HSE06 on r²SCAN geometries predicts that an O atom (neighbours Ga at 1.85 Å (which has 4 O), Ga at 1.86 Å (3 O), In at 2.19 Å (5 O); 2.88 Å from the defect) at an O vacancy (charge +1; the missing O was bonded to 3 Ga; nearest metals Ga at 1.8 Å, Ga at 2.0 Å, Ga at 2.5 Å, In at 3.4 Å and Ga at 3.9 Å) in amorphous oxide of In and Ga in the atomic ratio 1:1 (remark: not checked against measurements; a learned potential made the glass; it may ionize in a larger cell; this form is never the stable one in HSE06) has an isotropic ¹⁷O hyperfine constant a_iso of -96.0 MHz, a ¹⁷O hyperfine principal value (smallest in magnitude) of -88.0 MHz, a ¹⁷O hyperfine principal value (intermediate in magnitude) of -88.0 MHz and a largest-magnitude principal component of the oxygen-17 hyperfine interaction of -112 MHz.

HSE06 on r²SCAN geometries gives an O atom (neighbours Zn at 1.90 Å (which has 4 O), In at 2.06 Å (5 O), In at 2.11 Å (4 O); 2.69 Å from the defect) at an O vacancy holding one H (charge 0; as H on metal; the missing O was bonded to 1 In, 1 Ga and 1 Zn; nearest metals Ga at 1.7 Å, Zn at 1.9 Å, Zn at 2.9 Å, In at 3.1 Å and In at 3.6 Å) in amorphous InGaZnO4 of low density (5.24 g/cm³) (remark: not checked against measurements; a learned potential made the glass; it may ionize in a larger cell) an isotropic ¹⁷O hyperfine constant a_iso of -110 MHz, a ¹⁷O hyperfine principal value (smallest in magnitude) of -100 MHz, a ¹⁷O hyperfine principal value (intermediate in magnitude) of -101 MHz and a largest-magnitude principal component of the oxygen-17 hyperfine interaction of -130 MHz.

LAK on r²SCAN geometries gives an O atom (neighbours Ga at 1.84 Å (which has 4 O), Ga at 1.85 Å (3 O), Zn at 2.08 Å (4 O); 2.9 Å from the defect) at an O vacancy (charge +1; the missing O was bonded to 2 Ga and 1 Zn; nearest metals Ga at 1.9 Å, Ga at 2.0 Å, Zn at 2.5 Å, Ga at 3.0 Å and Ga at 3.2 Å) in amorphous oxide of Ga and Zn in the atomic ratio 5:1 (remark: not checked against measurements; a learned potential made the glass; this form is never the stable one in HSE06) an isotropic ¹⁷O hyperfine constant a_iso of -84.0 MHz, a ¹⁷O hyperfine principal value (smallest in magnitude) of -64.0 MHz, a ¹⁷O hyperfine principal value (intermediate in magnitude) of -65.0 MHz and a largest-magnitude principal component of the oxygen-17 hyperfine interaction of -121 MHz.

HSE06 on r²SCAN geometries predicts that an O atom (neighbours In at 2.11 Å (which has 5 O), Zn at 2.12 Å (4 O), In at 2.17 Å (5 O), In at 2.20 Å (6 O); 2.89 Å from the defect) at an O vacancy (charge +1; the missing O was bonded to 2 In and 2 Zn; nearest metals In at 2.0 Å, Zn at 2.4 Å, In at 2.5 Å, Zn at 2.7 Å and Zn at 2.8 Å) in amorphous oxide of In and Zn in the atomic ratio 1:3 (remark: not checked against measurements; a learned potential made the glass; it may ionize in a larger cell; this form is never the stable one in HSE06) has an isotropic ¹⁷O hyperfine constant a_iso of -70.9 MHz, a ¹⁷O hyperfine principal value (smallest in magnitude) of -59.8 MHz, a ¹⁷O hyperfine principal value (intermediate in magnitude) of -60.5 MHz and a largest-magnitude principal component of the oxygen-17 hyperfine interaction of -92.3 MHz.

HSE06 on r²SCAN geometries predicts that an O atom (neighbours Ga at 1.81 Å (which has 3 O), Zn at 1.98 Å (4 O), In at 2.11 Å (5 O); 3.19 Å from the defect) at an O vacancy (charge +1; the missing O was bonded to 1 In, 1 Ga and 1 Zn; nearest metals Ga at 1.9 Å, Zn at 2.4 Å, In at 2.5 Å, Zn at 2.9 Å and In at 3.5 Å) in amorphous InGaZnO_x (In/Ga/Zn molar ratio 4/2/3) (remark: not checked against measurements; a learned potential made the glass; it may ionize in a larger cell; this form is never the stable one in HSE06) has an isotropic ¹⁷O hyperfine constant a_iso of -65.4 MHz, a ¹⁷O hyperfine principal value (smallest in magnitude) of -55.0 MHz, a ¹⁷O hyperfine principal value (intermediate in magnitude) of -55.0 MHz and a largest-magnitude principal component of the oxygen-17 hyperfine interaction of -86.2 MHz.

r2SCAN meta-GGA predicts that an O atom (neighbours Ga at 1.86 Å (which has 4 O), In at 2.13 Å (6 O), In at 2.18 Å (5 O); 3.17 Å from the defect) at an O vacancy (charge +1; the missing O was bonded to 1 In, 2 Ga and 1 Zn; nearest metals Ga at 1.8 Å, Ga at 2.3 Å, In at 2.3 Å, Zn at 2.8 Å and Ga at 3.4 Å) in amorphous In-Ga-Zn oxide (In:Ga:Zn = 2:3:1) (remark: not checked against measurements; a learned potential made the glass; this form is never the stable one in HSE06) has an isotropic ¹⁷O hyperfine constant a_iso of -25.8 MHz, a ¹⁷O hyperfine principal value (smallest in magnitude) of -16.1 MHz, a ¹⁷O hyperfine principal value (intermediate in magnitude) of -16.1 MHz and a largest-magnitude principal component of the oxygen-17 hyperfine interaction of -45.4 MHz.

r2SCAN meta-GGA predicts that an O atom (neighbours Ga at 1.84 Å (which has 4 O), Ga at 1.90 Å (5 O), Ga at 1.94 Å (3 O); 2.7 Å from the defect) at an O vacancy (charge +1; the missing O was bonded to 3 Ga; nearest metals Ga at 1.9 Å, Ga at 2.2 Å, Ga at 2.6 Å, Ga at 2.7 Å and Ga at 2.9 Å) in amorphous Ga2O3 (remark: not checked against measurements; a learned potential made the glass; this form is never the stable one in HSE06) has an isotropic ¹⁷O hyperfine constant a_iso of -131 MHz, a ¹⁷O hyperfine principal value (smallest in magnitude) of -121 MHz, a ¹⁷O hyperfine principal value (intermediate in magnitude) of -121 MHz and a largest-magnitude principal component of the oxygen-17 hyperfine interaction of -151 MHz.

HSE06 on r²SCAN geometries predicts that an O atom (neighbours Ga at 1.85 Å (which has 2 O), Ga at 1.88 Å (5 O), Ga at 1.93 Å (5 O); 3.0 Å from the defect) at an O vacancy holding one H (charge 0; as H on metal; the missing O was bonded to 3 Ga; nearest metals Ga at 1.8 Å, Ga at 2.1 Å, Ga at 2.3 Å, Ga at 3.2 Å and Ga at 3.3 Å) in amorphous oxide of In and Ga in the atomic ratio 1:5 (remark: not checked against measurements; a learned potential made the glass; it may ionize in a larger cell; this form is never the stable one in HSE06) has an isotropic ¹⁷O hyperfine constant a_iso of -68.6 MHz, a ¹⁷O hyperfine principal value (smallest in magnitude) of -58.0 MHz, a ¹⁷O hyperfine principal value (intermediate in magnitude) of -58.6 MHz and a largest-magnitude principal component of the oxygen-17 hyperfine interaction of -89.1 MHz.

LAK on r²SCAN geometries predicts that an O atom (neighbours Ga at 1.87 Å (which has 4 O), Ga at 1.88 Å (3 O), Ga at 2.05 Å (5 O); 3.03 Å from the defect) at an O vacancy (charge +1; the missing O was bonded to 2 Ga; nearest metals Ga at 1.7 Å, Ga at 1.9 Å, Ga at 2.6 Å, In at 3.3 Å and In at 3.6 Å) in amorphous oxide of In and Ga in the atomic ratio 1:2 (remark: not checked against measurements; a learned potential made the glass; this form is never the stable one in HSE06) has an isotropic ¹⁷O hyperfine constant a_iso of -36.3 MHz, a ¹⁷O hyperfine principal value (smallest in magnitude) of -21.3 MHz, a ¹⁷O hyperfine principal value (intermediate in magnitude) of -21.8 MHz and a largest-magnitude principal component of the oxygen-17 hyperfine interaction of -65.9 MHz.

r2SCAN meta-GGA gives an O atom (neighbours Zn at 1.94 Å (which has 4 O), In at 2.07 Å (5 O), Zn at 2.07 Å (5 O), In at 2.12 Å (5 O); 2.98 Å from the defect) at an O vacancy (charge +1; the missing O was bonded to 1 In and 2 Zn; nearest metals In at 2.0 Å, Zn at 2.0 Å, Zn at 2.5 Å, In at 3.4 Å and In at 3.4 Å) in amorphous InGaZnO_x (In/Ga/Zn molar ratio 1/3/2) (remark: not checked against measurements; a learned potential made the glass; this form is never the stable one in HSE06) an isotropic ¹⁷O hyperfine constant a_iso of -53.7 MHz, a ¹⁷O hyperfine principal value (smallest in magnitude) of -43.4 MHz, a ¹⁷O hyperfine principal value (intermediate in magnitude) of -43.6 MHz and a largest-magnitude principal component of the oxygen-17 hyperfine interaction of -74.3 MHz.

HSE06 on r²SCAN geometries predicts that an O atom (neighbours Zn at 1.89 Å (which has 3 O), Zn at 1.99 Å (3 O), Zn at 2.03 Å (4 O), Zn at 2.31 Å (5 O), In at 2.64 Å (6 O); 2.53 Å from the defect) at an O vacancy (charge +1; the missing O was bonded to 3 Zn; nearest metals Zn at 1.7 Å, Zn at 1.8 Å, Zn at 2.1 Å, Zn at 2.9 Å and Zn at 3.2 Å) in amorphous oxide of In and Zn in the atomic ratio 1:2 (remark: not checked against measurements; a learned potential made the glass; it may ionize in a larger cell; this form is never the stable one in HSE06) has an isotropic ¹⁷O hyperfine constant a_iso of -40.6 MHz, a ¹⁷O hyperfine principal value (smallest in magnitude) of -29.0 MHz, a ¹⁷O hyperfine principal value (intermediate in magnitude) of -29.2 MHz and a largest-magnitude principal component of the oxygen-17 hyperfine interaction of -63.5 MHz.

HSE06 on r²SCAN geometries predicts that an O atom (neighbours Zn at 1.99 Å (which has 4 O), In at 2.09 Å (5 O), Zn at 2.16 Å (4 O), Zn at 2.16 Å (5 O); 2.43 Å from the defect) at interstitial H (charge 0; as H on metal; nearest metals Zn at 1.7 Å, Zn at 1.7 Å, Ga at 2.5 Å, Zn at 2.9 Å and In at 3.4 Å) in amorphous InGaZnO_x (In/Ga/Zn molar ratio 1/3/6) (remark: a learned potential made the glass; the structure isn't a minimum in HSE06; this form is never the stable one in HSE06) has an isotropic ¹⁷O hyperfine constant a_iso of -35.9 MHz, a ¹⁷O hyperfine principal value (smallest in magnitude) of -19.8 MHz, a ¹⁷O hyperfine principal value (intermediate in magnitude) of -20.1 MHz and a largest-magnitude principal component of the oxygen-17 hyperfine interaction of -67.9 MHz.

LAK on r²SCAN geometries predicts that an O atom (neighbours Ga at 1.91 Å (which has 4 O), Zn at 2.02 Å (3 O), Zn at 2.04 Å (4 O), Zn at 2.10 Å (4 O); 3.43 Å from the defect) at an O vacancy (charge +1; the missing O was bonded to 1 Ga and 2 Zn; nearest metals Zn at 1.7 Å, Zn at 1.8 Å, Ga at 2.5 Å, Zn at 2.7 Å and Zn at 2.8 Å) in amorphous oxide of Ga and Zn in the atomic ratio 1:5 (remark: not checked against measurements; a learned potential made the glass; this form is never the stable one in HSE06) has an isotropic ¹⁷O hyperfine constant a_iso of -45.8 MHz, a ¹⁷O hyperfine principal value (smallest in magnitude) of -37.4 MHz, a ¹⁷O hyperfine principal value (intermediate in magnitude) of -37.7 MHz and a largest-magnitude principal component of the oxygen-17 hyperfine interaction of -62.4 MHz.

r2SCAN meta-GGA predicts that an O atom (neighbours Ga at 1.80 Å (which has 4 O), Ga at 1.86 Å (4 O), Zn at 2.00 Å (4 O); 2.24 Å from the defect) at an O vacancy (charge +1; the missing O was bonded to 1 Ga and 2 Zn; nearest metals Zn at 1.6 Å, Zn at 2.0 Å, Ga at 2.8 Å, Ga at 3.2 Å and Ga at 3.4 Å) in amorphous Ga-Zn oxide (Ga:Zn = 1:1) (remark: not checked against measurements; a learned potential made the glass; this form is never the stable one in HSE06) has an isotropic ¹⁷O hyperfine constant a_iso of -51.8 MHz, a ¹⁷O hyperfine principal value (smallest in magnitude) of -44.8 MHz, a ¹⁷O hyperfine principal value (intermediate in magnitude) of -44.8 MHz and a largest-magnitude principal component of the oxygen-17 hyperfine interaction of -65.8 MHz.

HSE06 on r²SCAN geometries predicts that an O atom (neighbours Zn at 1.91 Å (which has 4 O), In at 2.17 Å (6 O), In at 2.21 Å (6 O), In at 2.23 Å (6 O); 2.35 Å from the defect) at interstitial H (charge 0; as H on metal; nearest metals Zn at 2.0 Å, In at 2.2 Å, Zn at 2.6 Å, In at 2.8 Å and In at 3.1 Å) in amorphous InGaZnO_x (In/Ga/Zn molar ratio 4/1/1) (remark: a learned potential made the glass; the structure isn't a minimum in HSE06; this form is never the stable one in HSE06) has an isotropic ¹⁷O hyperfine constant a_iso of -27.1 MHz, a ¹⁷O hyperfine principal value (smallest in magnitude) of -14.8 MHz, a ¹⁷O hyperfine principal value (intermediate in magnitude) of -15.0 MHz and a largest-magnitude principal component of the oxygen-17 hyperfine interaction of -51.7 MHz.

r2SCAN meta-GGA gives an O atom (neighbours Ga at 1.80 Å (which has 3 O), Zn at 1.93 Å (4 O), In at 2.18 Å (6 O); 4.39 Å from the defect) at an O vacancy holding one H (charge 0; as H on metal; the missing O was bonded to 1 In and 2 Ga; nearest metals Ga at 1.9 Å, In at 2.1 Å, Ga at 2.6 Å, Zn at 2.7 Å and In at 3.3 Å) in amorphous InGaZnO_x (In/Ga/Zn molar ratio 1/2/1) (remark: not checked against measurements; a learned potential made the glass; this form is never the stable one in HSE06) an isotropic ¹⁷O hyperfine constant a_iso of -26.3 MHz, a ¹⁷O hyperfine principal value (smallest in magnitude) of -18.1 MHz, a ¹⁷O hyperfine principal value (intermediate in magnitude) of -18.6 MHz and a largest-magnitude principal component of the oxygen-17 hyperfine interaction of -42.0 MHz.

r2SCAN meta-GGA predicts that an O atom (neighbours In at 2.07 Å (which has 3 O), Zn at 2.08 Å (4 O), Zn at 2.12 Å (4 O), In at 2.22 Å (6 O); 3.11 Å from the defect) at an O vacancy (charge +1; the missing O was bonded to 1 In and 3 Zn; nearest metals In at 1.6 Å, Zn at 2.0 Å, Zn at 2.2 Å, Zn at 2.6 Å and Zn at 3.0 Å) in amorphous InGaZnO_x (In/Ga/Zn molar ratio 5/1/6) (remark: not checked against measurements; a learned potential made the glass; this form is never the stable one in HSE06) has an isotropic ¹⁷O hyperfine constant a_iso of -46.4 MHz, a ¹⁷O hyperfine principal value (smallest in magnitude) of -30.0 MHz, a ¹⁷O hyperfine principal value (intermediate in magnitude) of -30.3 MHz and a largest-magnitude principal component of the oxygen-17 hyperfine interaction of -78.9 MHz.

r2SCAN meta-GGA gives an O atom (neighbours Ga at 1.88 Å (which has 5 O), Zn at 1.98 Å (4 O), In at 2.22 Å (4 O), In at 2.49 Å (6 O); 3.49 Å from the defect) at an O vacancy (charge +1; the missing O was bonded to 4 In; nearest metals In at 2.2 Å, In at 2.2 Å, In at 2.3 Å, In at 2.3 Å and Ga at 3.8 Å) in amorphous InGaZnO_x (In/Ga/Zn molar ratio 3/1/1) (remark: not checked against measurements; a learned potential made the glass; it may ionize in a larger cell; this form is never the stable one in HSE06) an isotropic ¹⁷O hyperfine constant a_iso of -32.5 MHz, a ¹⁷O hyperfine principal value (smallest in magnitude) of -24.8 MHz, a ¹⁷O hyperfine principal value (intermediate in magnitude) of -24.8 MHz and a largest-magnitude principal component of the oxygen-17 hyperfine interaction of -47.8 MHz.

HSE06 on r²SCAN geometries predicts that an O atom (neighbours Ga at 1.87 Å (which has 4 O), Zn at 2.01 Å (4 O), Zn at 2.03 Å (5 O), Zn at 2.36 Å (4 O); 2.66 Å from the defect) at interstitial H (charge 0; as H on metal; nearest metals Zn at 1.6 Å, Zn at 1.7 Å, Ga at 2.6 Å, Zn at 2.7 Å and Zn at 2.9 Å) in amorphous oxide of Ga and Zn in the atomic ratio 1:2 (remark: a learned potential made the glass; the structure isn't a minimum in HSE06; this form is never the stable one in HSE06) has an isotropic ¹⁷O hyperfine constant a_iso of -20.2 MHz, a ¹⁷O hyperfine principal value (smallest in magnitude) of -4.5 MHz, a ¹⁷O hyperfine principal value (intermediate in magnitude) of -4.7 MHz and a largest-magnitude principal component of the oxygen-17 hyperfine interaction of -51.3 MHz.

LAK on r²SCAN geometries predicts that an O atom (neighbours Zn at 1.95 Å (which has 4 O), Ga at 1.97 Å (6 O), Zn at 2.03 Å (4 O), In at 2.24 Å (6 O); 2.54 Å from the defect) at interstitial H (charge 0; as H on metal; nearest metals Zn at 2.0 Å, Zn at 2.1 Å, Ga at 2.8 Å, Zn at 2.9 Å and Ga at 3.0 Å) in amorphous InGaZnO_x (In/Ga/Zn molar ratio 2/2/1) (remark: a learned potential made the glass; this form is never the stable one in HSE06) has an isotropic ¹⁷O hyperfine constant a_iso of -33.9 MHz, a ¹⁷O hyperfine principal value (smallest in magnitude) of -24.3 MHz, a ¹⁷O hyperfine principal value (intermediate in magnitude) of -24.5 MHz and a largest-magnitude principal component of the oxygen-17 hyperfine interaction of -52.9 MHz.

HSE06 on r²SCAN geometries predicts that an O atom (neighbours Ga at 1.85 Å (which has 4 O), Zn at 1.93 Å (3 O), Zn at 2.23 Å (4 O), In at 2.37 Å (5 O); 3.3 Å from the defect) at an O vacancy (charge +1; the missing O was bonded to 4 Zn; nearest metals Zn at 1.9 Å, Zn at 1.9 Å, Zn at 2.7 Å, Zn at 2.7 Å and Zn at 3.4 Å) in amorphous In-Ga-Zn oxide (In:Ga:Zn = 1:1:4) (remark: not checked against measurements; a learned potential made the glass; it may ionize in a larger cell; this form is never the stable one in HSE06) has an isotropic ¹⁷O hyperfine constant a_iso of -34.0 MHz, a ¹⁷O hyperfine principal value (smallest in magnitude) of -25.8 MHz, a ¹⁷O hyperfine principal value (intermediate in magnitude) of -26.2 MHz and a largest-magnitude principal component of the oxygen-17 hyperfine interaction of -50.0 MHz.

r2SCAN meta-GGA predicts that an O atom (neighbours Zn at 1.93 Å (which has 4 O), Ga at 1.96 Å (4 O), Zn at 2.04 Å (4 O), Zn at 2.19 Å (5 O); 3.26 Å from the defect) at an O vacancy (charge +1; the missing O was bonded to 1 Ga and 2 Zn; nearest metals Zn at 1.5 Å, Ga at 2.0 Å, Zn at 2.8 Å, Ga at 3.0 Å and Zn at 3.1 Å) in amorphous oxide of Ga and Zn in the atomic ratio 2:1 (remark: not checked against measurements; a learned potential made the glass; this form is never the stable one in HSE06) has an isotropic ¹⁷O hyperfine constant a_iso of -33.3 MHz, a ¹⁷O hyperfine principal value (smallest in magnitude) of -22.1 MHz, a ¹⁷O hyperfine principal value (intermediate in magnitude) of -22.1 MHz and a largest-magnitude principal component of the oxygen-17 hyperfine interaction of -55.7 MHz.

LAK on r²SCAN geometries predicts that an O atom (neighbours Zn at 1.96 Å (which has 3 O), Zn at 2.02 Å (4 O), In at 2.19 Å (6 O), Ga at 2.23 Å (6 O), In at 2.37 Å (4 O); 3.15 Å from the defect) at an O vacancy holding one H (charge 0; as H on metal; the missing O was bonded to 2 Ga and 1 Zn; nearest metals In at 1.9 Å, Zn at 2.2 Å, Ga at 2.7 Å, In at 3.0 Å and Ga at 3.1 Å) in amorphous InGaZnO_x (In/Ga/Zn molar ratio 1/1/2) (remark: not checked against measurements; a learned potential made the glass; it may ionize in a larger cell; this form is never the stable one in HSE06) has an isotropic ¹⁷O hyperfine constant a_iso of -102 MHz, a ¹⁷O hyperfine principal value (smallest in magnitude) of -86.0 MHz, a ¹⁷O hyperfine principal value (intermediate in magnitude) of -86.0 MHz and a largest-magnitude principal component of the oxygen-17 hyperfine interaction of -134 MHz.

LAK on r²SCAN geometries gives an O atom (neighbours Zn at 2.00 Å (which has 4 O), In at 2.09 Å (4 O), In at 2.15 Å (4 O), In at 2.64 Å (6 O); 2.75 Å from the defect) at an O vacancy (charge +1; the missing O was bonded to 4 In; nearest metals In at 2.2 Å, In at 2.3 Å, In at 2.4 Å and In at 2.7 Å) in amorphous InGaZnO_x (In/Ga/Zn molar ratio 10/1/1) (remark: not checked against measurements; a learned potential made the glass; it may ionize in a larger cell; this form is never the stable one in HSE06) an isotropic ¹⁷O hyperfine constant a_iso of -67.7 MHz, a ¹⁷O hyperfine principal value (smallest in magnitude) of -59.5 MHz, a ¹⁷O hyperfine principal value (intermediate in magnitude) of -60.0 MHz and a largest-magnitude principal component of the oxygen-17 hyperfine interaction of -83.7 MHz.